We ran MACE-MPA-0 (machine-learned potential) on CuAgCdSiSe2Te2 [P1] and found that its transverse speed of sound in a polycrystal is 1.688 km/s and its elastic Debye temperature is 186.6 K.